First-principles data

Within r²SCAN+rVV10//rev-vdW-DF2, SiCl2I(a) → SiCl2(a) + I(a) on NiSi(111)-Ni/Si (remark: the same calculation in rev-vdW-DF2 missed its lab check) is found to have a reaction barrier measured from the adsorbed reactant of 0.09 eV.
the surface reaction RhCl(PF3)2* + Al(CH3)2* ⟶ Al(CH3)2Cl* + Rh(PF3)2* on the Al/Rh-terminated RhAl(110) slab was studied in harmonic transition-state theory on optB88-vdW//rev-vdW-DF2 (remark: the same calculation in rev-vdW-DF2 missed its lab check on barriers; only an estimate, as no saddle converged), where its log10 of the reverse rate constant in s⁻¹ at 300 °C, per site at unit coverages equals 5.2.
the reaction ZrCl2Br2⁺(g) → ZrClBr2(g) + Cl⁺(g) was studied in ωB97M-V//ωB97X-D3(BJ) (remark: not checked against measurements), where its fragmentation energy at 0 K equals 7.37 eV.
Within transition-state theory on r²SCAN+rVV10, one Xe atom in hydrogenated silicon nitride glass (SiN:H, H atomic fraction 20%) represented by Si44N62H26 (bottleneck site of one supercell, within a ring formed by 7 Si and 7 N atoms, centred 1.38 Å from the closest atom of the undistorted network, shortest contact Xe···H = 2.28 Å) (remark: not checked against measurements; the glass is a bond-switching model; bonds of the glass change; uncertain by an order of magnitude or more; a real film may be far more permeable) is found to have a common logarithm of that cell's permeation coefficient in mol/(m s Pa) for a dilute gas at 25 °C of -122.2, a common logarithm of that cell's permeation coefficient in mol/(m s Pa) for a dilute gas at 200 °C of -82.4 and a common logarithm of that cell's permeation coefficient in mol/(m s Pa) for a dilute gas at 400 °C of -62.2.
Within DD-PBE0 on r²SCAN geometries, an Cu atom inserted into amorphous CaMgSi2O6 (electron chemical potential at midgap) (remark: not checked against measurements; a learned potential made the glass) is found to have a most stable charge state of 1 e.
Within CCSD(T)//ωB97X-D3(BJ), gas-phase negative ion formation via e⁻ + ScH2(OH) → ScH(OH) + H⁻ (remark: not checked against measurements) is found to have a minimum energy thermochemically required for the reaction at 0 K of 2.46 eV.
gaseous AlH(OSiMe3) (name: hydrido(trimethylsiloxo)aluminium) was studied in ωB97X-D3(BJ), where its Al Hirshfeld charge equals 0.41 e, its q_Hirshfeld(terminal H on central Al) equals -0.15 e, its Hirshfeld charge on the trimethylsiloxo ligand equals -0.26 e, its Hirshfeld ρ_s(Al) equals 0.79, its spin population (Hirshfeld) of the terminal hydrogen attached to the central aluminum equals 0.14 and its Hirshfeld spin population on the trimethylsiloxo ligand equals 0.08.
Within PW6B95-D3(BJ) on a saddle from the learned potential OrbMol-v2, the gas-phase ligand exchange IrCp(CO)2 + AlCl3 → IrCl(CO)2 + AlCpCl2 (remark: not checked against measurements; DFT didn't confirm this saddle) is found to have an electronic energy of the transition structure in step 1 of the 2-step singlet mechanism referenced to the isolated reactants of 32.8 kJ mol⁻¹.